TiCrIr6 [P-6m2] by DFT (r2SCAN) → second-order elastic constant C$_{33}$ 653.6 GPa, second-order elastic constant C$_{44}$ 161.3 GPa, Poisson's ratio (Voigt–Reuss–Hill average) 0.261, longitudinal wave speed c$_L$ in a polycrystal 5.628 km/s, speed of sound (shear waves, polycrystal) 3.203 km/s, Debye temperature derived from elastic moduli 441.0 K
MnRh$_2$Ga$_4$ intermetallic [P4/mmm, No. 123] by DFT (r2SCAN) → bulk modulus B$_0$ 144 GPa
PtSi$_2$O$_4$ [P2$_1$/c, No. 14], uniaxially strained by -2% along [100] by r2SCAN+rVV10 → CBM effective mass 0.66 m_e
MgZrPd$_2$ intermetallic [Cmmm, No. 65], +4.5% (100) biaxial strain by PET-OMAD-S (machine-learned potential) (remark: doubtful: it relaxed to a cell whose proportions differ from the given one's by over 8%) → strain-induced change in total energy 24.03 meV/atom, average in-plane stress (tensile positive) 4.852 GPa
Fe$_4$CuAl$_5$ intermetallic [P4/mmm, No. 123] by MACE-MPA-0 (machine-learned potential) → bulk modulus B$_0$ 141 GPa
Hf5S2Se6Te2 [P3m1] by rev-vdW-DF2 → ΔE$_f$ -1.31 eV/atom
barium platinum iridium antimonide Ba$_2$PtIrSb$_2$ [P$\bar{6}$m2, No. 187] by DFT-LDA (remark: without LO-TO splitting) → highest-frequency Γ mode without LO–TO splitting 202 1/cm
HfCuIr$_2$Co$_2$Al$_2$ [P$\bar{4}$m2, No. 115], -1.5% (001) biaxial strain by PET-OMAD-S (machine-learned potential) → volume 13.1 Å³ per atom
YbLa$_2$O$_4$I [P4/mmm, No. 123] by MACE-MPA-0 (machine-learned potential) (remark: without LO-TO splitting) → highest-frequency Γ mode without LO–TO splitting 364 1/cm
AgAlGeS$_4$ [C2, No. 5] by LMBJ → theoretical electronic band gap 2.08 eV
LiAlSe2 (lithium aluminum selenide) [Fdd2, #43] by DFT (PBEsol) → median of the energy distribution of optical transitions 5.886 eV
NbMnNi$_2$ intermetallic [I4/mmm, No. 139], parallel spin configuration by DFT-LDA → volume 11.8 Å³ per atom